rev-vdW-DF2 run on atomic Cl adsorbed on bare TiC(100), coverage 0.82 per nm² finished: shortest Cl(adsorbate)-Ti(surface) bond length = 2.33 Å